First-principles data

β-Si₃N₄, interstitial O paired with a Ge-on-Si substitution, charge -1, spin 1/2, about C1 symmetry, nucleus: Si with 4 N at 1.71 to 1.74 Å, 2.84 Å from the atom with the most spin / r2SCAN on HSE06 geometries (remark: this charge is never the stable one) / net spin on the atom (in its Voronoi cell) 0.000 electrons
HfSiO₄ (I4₁/amd, #141), Si-site vacancy, charge -2, spin 1, about C2 symmetry, nucleus: Hf with 8 O at 1.98 to 2.42 Å, 2.13 Å from the atom with the most spin, mean of 2 alike / HSE (remark: this charge is never the stable one) / net spin on the atom (in its Voronoi cell) -0.006 electrons / net d spin on the atom (in its PAW sphere) -0.007 electrons
monoclinic HfO2 (P21/c), interstitial Ru, charge -1, spin 1/2, about C1 symmetry, nucleus: Hf with 7 O at 2.11 to 2.29 Å and 1 Ru at 2.72 Å, 2.72 Å from the atom with the most spin / PBEsol on HSE06 geometries (remark: this charge is never the stable one) / net spin on the atom (in its Voronoi cell) -0.008 electrons
Si, B-vacancy complex, charge 0, spin 1/2, about Cs symmetry, nucleus: Si with 4 Si at 2.36 Å, 5.9 Å from the atom with the most spin, mean of 2 alike / HSE / net spin on the atom (in its Voronoi cell) 0.016 electrons / net s spin on the atom (in its PAW sphere) 0.001 electrons / net p spin on the atom (in its PAW sphere) 0.006 electrons
α-quartz SiO₂, Mg-on-Si substitution paired with a C-on-Si substitution, charge -1, spin 1/2, about C1 symmetry, nucleus: Si with 4 O at 1.56 to 1.65 Å, 4.66 Å from the atom with the most spin / DD-PBE0 on HSE06 geometries / net spin on the atom (in its Voronoi cell) 0.000 electrons
ordered Hf₀.₅Zr₀.₅O₂ (Pc, #7), Ti-on-Hf substitution, polar orthorhombic phase, Hf and Zr in alternate (001) planes, charge +1, spin 1/2, about C1 symmetry, nucleus: Hf with 7 O at 2.02 to 2.52 Å, 4.66 Å from the atom with the most spin / HSE (remark: a lower, rearranged state exists) / net spin on the atom (in its Voronoi cell) 0.001 electrons / net d spin on the atom (in its PAW sphere) -0.001 electrons
cassiterite (SnO₂), Mg-on-Sn substitution, charge 0, spin 1, about C2v symmetry, nucleus: Sn with 6 O at 1.99 to 2.18 Å, 2.18 Å from the atom with the most spin, mean of 2 alike / HSE / net spin on the atom (in its Voronoi cell) -0.006 electrons / net s spin on the atom (in its PAW sphere) -0.003 electrons / net p spin on the atom (in its PAW sphere) -0.006 electrons / net d spin on the atom (in its PAW sphere) -0.003 electrons / net f spin on the atom (in its PAW sphere) 0.001 electrons
Si2N2O (Cmc21), O on N's site next to a vacancy of Si, charge -2, spin 1/2, about C1 symmetry, nucleus: Si with 3 N at 1.64 to 1.77 Å and 1 O at 1.65 Å, 3.08 Å from the atom with the most spin / PBEsol on HSE06 geometries / net spin on the atom (in its Voronoi cell) 0.002 electrons
4H-SiC (P6₃mc, #186), Fe-on-Si substitution, 4H polytype, charge 0, spin 2, on the hexagonal site of Si, about Cs symmetry, nucleus: Si with 4 C at 1.88 to 1.90 Å, 3.07 Å from the atom with the most spin, mean of 2 alike / HSE / net spin on the atom (in its Voronoi cell) 0.006 electrons / net s spin on the atom (in its PAW sphere) 0.004 electrons / net p spin on the atom (in its PAW sphere) 0.003 electrons / net d spin on the atom (in its PAW sphere) -0.003 electrons
zinc blende Si₀.₅Ge₀.₅ (F-43m, #216), Si-site vacancy paired with a B-on-Ge substitution, an ordered alloy, charge 0, spin 1/2, about Cs symmetry, nucleus: Si with 4 Ge at 2.39 to 2.43 Å, 5.95 Å from the atom with the most spin, mean of 2 alike / PBEsol on HSE06 geometries / net spin on the atom (in its Voronoi cell) 0.031 electrons
wurtzite GaN (P63mc), interstitial Ni, charge +1, spin 1/2, about Cs symmetry, nucleus: Ga with 4 N at 1.90 to 2.04 Å and 1 Ni at 2.38 Å, 2.38 Å from the atom with the most spin / HSE / net spin on the atom (in its Voronoi cell) 0.000 electrons / net s spin on the atom (in its PAW sphere) -0.001 electrons / net p spin on the atom (in its PAW sphere) 0.004 electrons
GaP, phosphorus–gallium divacancy, charge +2, spin 1, about Cs symmetry, nucleus: P with 4 Ga at 2.36 to 2.37 Å, 3.87 Å from the atom with the most spin / r2SCAN on HSE06 geometries / net spin on the atom (in its Voronoi cell) 0.040 electrons
hexagonal La₂O₃, La-site vacancy paired with a N-on-O substitution, charge +1, spin 1/2, on the O site with 4 La at a mean 2.39 Å, about C1 symmetry, nucleus: La with 6 O at 2.34 to 2.56 Å and 1 N at 3.26 Å, 3.26 Å from the atom with the most spin / DD-PBE0 on HSE06 geometries / net spin on the atom (in its Voronoi cell) 0.003 electrons